formula & system & functional & remark & result \\
\hline
Ta at a Σ3(110) twist GB in bcc Mo & one solute atom per 0.84 nm² & RPBE & only its sign in r2SCAN was checked against measurements & Δ(2γ_int) per solute atom in the Rice-Wang model, solute at its most stable site on either fracture surface (negative = embrittling) -0.04 eV \\
S at the Cu(001)/TiN(001) coincidence interface & one solute atom per 0.83 nm², matched at 13:9 surface cells, rotated by 33.7°, TiN strained by 1.5% and 1.5% & RPBE & the same calculation in r2SCAN missed its lab check; an idealized interface, with no sites tried inside the TiN & Rice-Wang change in work of separation per solute atom, solute on the TiN fracture surface (negative if embrittling) -0.20 eV \\
C-doped Σ7 (21$\bar{3}$0)[0001] symmetric tilt grain boundary of hcp Ru & one solute atom per 0.61 nm² & r2SCAN & only its sign was checked against measurements; the host has moments that may be an artifact & Rice-Wang change in cleavage work per impurity atom (negative when embrittling), impurity left in place on cleavage 0.00 eV; W$_{sep}$(segregated) − W$_{sep}$(clean), as-cleaved solute position 0.00 J/m^2 \\
Cl substituting for Si at the coincidence interface of tetragonal MoSi2(110) with Ti(0001) & one solute atom per 0.71 nm², matched at 4:9 surface cells, rotated by 0.1°, Ti strained by 2.8% and 2.5% & PBEsol & the same calculation in r2SCAN missed its lab check; an idealized interface, with no sites tried inside the Ti; a lower structure may exist; a lower, rearranged form isn't counted; the conductor would break within itself first & Rice-Wang change in work of separation per solute atom, solute on the MoSi$_2$ fracture surface (negative if embrittling) -2.39 eV \\
B at the Σ5 (001) twist grain boundary in fcc Ir & one solute atom per 0.74 nm² & RPBE & only its sign in r2SCAN was checked against measurements & Δ(2γ_int) per solute atom in the Rice-Wang model, solute at its most stable site on either fracture surface (negative = embrittling) -0.93 eV \\
interstitial C at the metastable form of the coincidence interface of tetragonal MoSi2(110) with O-terminated α-quartz SiO2(0001) & one solute atom per 1.59 nm², matched at 9:7 surface cells, rotated by 19°, SiO2 strained by 4.4% and 4% & PBEsol & the same calculation in r2SCAN missed its lab check; an idealized interface, with no sites tried inside the SiO2; the partner has distorted; the clean interface may be only metastable; the conductor would break within itself first; the fracture surfaces are metastable; the bare oxygen-rich face may have a lower form & Rice-Wang change in work of separation per solute atom, solute on the MoSi$_2$ fracture surface (negative if embrittling) 0.43 eV \\
Sb substituting for Si at the coincidence interface of tetragonal WSi2(110) with Si-terminated 3C-SiC(111) & one solute atom per 0.71 nm², matched at 4:9 surface cells, rotated by 0.2°, SiC strained by -1.7% and -2.5% & PBEsol & the same calculation in r2SCAN missed its lab check; an idealized interface, with no sites tried inside the SiC; includes a transfer of charge that parted faces wouldn't have & Rice-Wang change in work of separation per solute atom, solute on the SiC fracture surface (negative if embrittling) -1.97 eV \\
interstitial C at the coincidence interface of tetragonal MoSi2(110) with two sheets of graphene & one solute atom per 0.71 nm², matched at 4:13 surface cells, rotated by 13.9°, graphene strained by 2.1% and 1.8% & rev-vdW-DF2 & the same calculation in r2SCAN missed its lab check; an idealized interface, with no sites tried inside the graphene & Rice-Wang change in work of separation per solute atom, solute on the MoSi$_2$ fracture surface (negative if embrittling) -0.20 eV \\
copper solute at the Σ7 CSL symmetric tilt boundary (321)[$\bar{1}$11] in fcc aluminum & one solute atom per 1.19 nm² & r2SCAN & only its sign was checked against measurements & Rice-Wang change in cleavage work per impurity atom (negative when embrittling), impurity left in place on cleavage 0.36 eV; W$_{sep}$(segregated) − W$_{sep}$(clean), as-cleaved solute position 0.05 J/m^2 \\
interfacial H at coincident Ru(0001)/w-AlN(000$\bar{1}$) (N-terminated) & one solute atom per 0.76 nm², matched at 4:3 surface cells, rotated by 30°, AlN strained by 0.5% and 0.5% & PBEsol & the same calculation in r2SCAN missed its lab check; an idealized interface, with no sites tried inside the AlN & change in ideal work of separation per segregant atom, Rice-Wang thermodynamic model, segregant on the Ru fracture surface (negative if embrittling) -0.93 eV \\
Si_Ir at the Σ5 (310)[001] STGB of CsCl-type IrAl & one solute atom per 0.85 nm² & r2SCAN & not checked against measurements & Rice-Wang change in cleavage work per impurity atom (negative when embrittling), impurity left in place on cleavage 0.13 eV; W$_{sep}$(segregated) − W$_{sep}$(clean), as-cleaved solute position 0.02 J/m^2; free surface segregation energy E$_{seg}$ (bulk IrAl substitutional reference, solute not moved from its as-cleaved site, exothermic negative) -2.46 eV \\
N at the coincidence interface of Rh(111) with N-terminated wurtzite AlN(000-1) & one solute atom per 0.75 nm², matched at 4:3 surface cells, rotated by 30°, AlN strained by -0.1% and -0.1% & RPBE & the same calculation in r2SCAN missed its lab check; an idealized interface, with no sites tried inside the AlN & change in ideal work of separation per segregant atom, Rice-Wang thermodynamic model, segregant on the Rh fracture surface (negative if embrittling) -1.56 eV \\
S at the coherent interface of Ir(111) with Ru(0001) & one solute atom per 0.77 nm², matched at 1:1 surface cells, rotated by 0°, Ru strained by 0.5% and 0.5% & RPBE & the same calculation in r2SCAN missed its lab check; an idealized interface, with no sites tried inside the Ru; the conductor would break within itself first & change in ideal work of separation per segregant atom, Rice-Wang thermodynamic model, segregant on the Ir fracture surface (negative if embrittling) -4.43 eV \\
interfacial Sn at coincident Cu(111)/w-AlN(000$\bar{1}$) (N-terminated) & one solute atom per 0.72 nm², matched at 13:9 surface cells, rotated by 13.9°, AlN strained by -2.2% and -2.2% & PBEsol & the same calculation in r2SCAN missed its lab check; an idealized interface, with no sites tried inside the AlN; the fracture surfaces are metastable; the conductor would break within itself first & change in ideal work of separation per segregant atom, Rice-Wang thermodynamic model, segregant on the Cu fracture surface (negative if embrittling) -0.90 eV \\
interstitial N at the coincidence interface of B20 CoSi(001) with bcc Ta(110) & one solute atom per 1.15 nm², matched at 6:15 surface cells, rotated by 1°, Ta strained by 2.7% and -3.2% & r2SCAN & this method missed its lab check; an idealized interface, with no sites tried inside the Ta; the host has moments that may be an artifact; the interface was relaxed in a higher electronic state; the conductor would break within itself first & Rice-Wang change in work of separation per solute atom, solute on the CoSi fracture surface (negative if embrittling) 2.06 eV; change in work of separation per unit area, solute on the CoSi fracture surface 0.29 J/m^2 \\
S substituting for Si at the metastable form of the coincidence interface of C54 TiSi2(001) with N-terminated wurtzite AlN(000-1) & one solute atom per 0.79 nm², matched at 4:9 surface cells, rotated by 0.1°, AlN strained by 2.5% and 1.9%, with a the shortest axis and c the longest & RPBE & the same calculation in r2SCAN missed its lab check; an idealized interface, with no sites tried inside the AlN; the clean interface may be only metastable; the conductor would break within itself first; includes a transfer of charge that parted faces wouldn't have & Rice-Wang change in work of separation per solute atom, solute on the AlN fracture surface (negative if embrittling) 0.21 eV \\
interfacial S in the Cu(111)/Ta-TaN(0001) coincidence interface (Ta-terminated TaN, WC structure type) & one solute atom per 0.66 nm², matched at 4:3 surface cells, rotated by 30°, TaN strained by -0.6% and -0.6% & PBEsol & the same calculation in r2SCAN missed its lab check; an idealized interface, with no sites tried inside the TaN; the conductor would break within itself first & change in ideal work of separation per segregant atom, Rice-Wang thermodynamic model, segregant on the Cu fracture surface (negative if embrittling) -1.07 eV \\
N at the Σ5 symmetric tilt grain boundary on the (210) plane with [001] tilt axis in fcc Rh & one solute atom per 0.81 nm² & r2SCAN & only its sign was checked against measurements; the host has moments that may be an artifact & Δ(2γ_int) per solute atom in the Rice-Wang model, solute at its most stable site on either fracture surface (negative = embrittling) -1.18 eV; work of separation with solute minus that without, per area (solute at the most stable site of either fracture surface) -0.23 J/m^2 \\
Ti at the Rh(111)/TiN(111) coincidence interface with N-terminated TiN & one solute atom per 1.00 nm², matched at 16:13 surface cells, rotated by 13.9°, TiN strained by -0.4% and -0.4% & RPBE & the same calculation in r2SCAN missed its lab check; an idealized interface, with no sites tried inside the TiN & change in ideal work of separation per segregant atom, Rice-Wang thermodynamic model, segregant on the Rh fracture surface (negative if embrittling) 0.91 eV \\
S substituting for Ti at the coincidence interface of C54 TiSi2(001) with Si-terminated 3C-SiC(111) & one solute atom per 0.59 nm², matched at 3:7 surface cells, rotated by 10.7°, SiC strained by 1.6% and 1%, with a the shortest axis and c the longest & r2SCAN & this method missed its lab check; an idealized interface, with no sites tried inside the SiC & Rice-Wang change in work of separation per solute atom, solute on the TiSi$_2$ fracture surface (negative if embrittling) -1.82 eV; change in work of separation per unit area, solute on the TiSi$_2$ fracture surface -0.49 J/m^2 \\
NiSi$_2$ (fluorite, C1), Σ11 (113)[1$\bar{1}$0] symmetric tilt GB, Sb on Si site & one solute atom per 0.72 nm² & PBEsol & not checked against measurements & Rice-Wang change in cleavage work per impurity atom (negative when embrittling), impurity left in place on cleavage -0.50 eV \\
P substituting for Al at the coincidence interface of NiAl(110) with Ta-terminated WC-type TaN(0001) & one solute atom per 1.51 nm², matched at 13:20 surface cells, rotated by 16.1°, TaN strained by 1.5% and -0.6% & RPBE & the same calculation in r2SCAN missed its lab check; an idealized interface, with no sites tried inside the TaN; the conductor would break within itself first & Rice-Wang change in work of separation per solute atom, solute on the TaN fracture surface (negative if embrittling) -0.01 eV \\
Ti at the coincidence interface of Mo(110) with Ti-terminated TiN(111) & one solute atom per 0.98 nm², matched at 14:13 surface cells, rotated by 0.8°, TiN strained by 0.2% and -2.7% & PBEsol & the same calculation in r2SCAN missed its lab check; an idealized interface, with no sites tried inside the TiN & change in ideal work of separation per segregant atom, Rice-Wang thermodynamic model, segregant on the Mo fracture surface (negative if embrittling) -0.25 eV \\
oxygen at the coincidence-lattice interface between Mo(110) and bcc Ta(110) & one solute atom per 0.63 nm², matched at 9:8 surface cells, rotated by 19.5°, Ta strained by 1.1% and 1.1% & RPBE & the same calculation in r2SCAN missed its lab check; an idealized interface, with no sites tried inside the Ta; an atom of the conductor has entered the other material & change in ideal work of separation per segregant atom, Rice-Wang thermodynamic model, segregant on the Ta fracture surface (negative if embrittling) -2.69 eV \\